[r2SCAN+rVV10] β-Si3N4(0001) with 6.0 OH and 6.0 NH per nm², carrying the product of O-H* + MoO2Br2 → O-MoO2Br* + HBr, reaction MoO2Br* + H2 → MoHO2* + HBr, 1.50 nm² supercell (remark: not checked against measurements; the reference surface relaxed to a lower form; the slab has a lower form): E_a from the adsorbed state = 1.40 eV, energy of the transition state with respect to the separated reactants = 1.32 eV, energy of the adsorbed products relative to the separated reactants = 1.15 eV, net reaction energy with reactants and products at infinite separation = 1.51 eV, gaseous product desorption energy = 0.36 eV
[r2SCAN+rVV10] wurtzite-type AlN doped with calcium on 8.33% of the cation sites and oxygen on 8.33% of the anion sites, σ = 0, single SQS configuration, Al₄₄Ca₄N₄₄O₄: mass density ρ = 3.251 g/cm³, effective polar phonon wavenumber perpendicular to c = 641 cm-1, effective polar phonon frequency (∥ c) = 567 cm-1
[r2SCAN + spin-orbit coupling + Boltzmann transport with a constant relaxation time] Sc₃OsC₄ (C2/m), r²SCAN geometry, b < c < a setting (remark: the same calculation in r2SCAN missed its lab check on Hall coefficients for a constant mean free path; may not be converged; so anisotropic that a polycrystal's value can lie far from the mean): 295 K ordinary Hall coeff. (low field, avg. over directions, − for electrons, + for holes) = 6.73 ×10⁻¹⁰ m³/C
[B2GP-PLYP-D3(BJ)//ωB97X-D3(BJ)] ion-pair production in the gas phase (e + IrO₂(OH) → IrO(OH)⁺ + O⁻ + e) (remark: not checked against measurements): thermochemical onset at 0 K = 13.05 eV